Computed values

CaF2 (space group Fm-3m, No. 225), strained +4.5% in shear between [001] and [110]; DFT (PBEsol); average electron effective mass: 0.55 m0
Ga4SbAs2P (space group P-42m); mBJ; average electron effective mass: 0.12 m0
InGaAl2O6 (space group Cm), +4.5% biaxial strain in the (010) plane; mBJ; average electron effective mass: 0.39 m0
HfTiO4 (space group P21/m); DFT (PBEsol) (remark: doubtful); average electron effective mass: 2.78 m0
YIn2BN4 (space group I4/mmm, No. 139); DFT (PBEsol); average electron effective mass: 0.10 m0
ZrGeSi2O8 (space group P3), at 8 GPa; DFT (PBE); average electron effective mass: 0.64 m0
Cd4SSeTe2 (space group R3m, No. 160), +3% (0001) biaxial strain; DFT (PBE) (remark: doubtful: the gap is so narrow that the bands may be inverted); average electron effective mass: 0.05 m0
Al2AsP (space group F-43m); DFT (PBE); average electron effective mass: 0.32 m0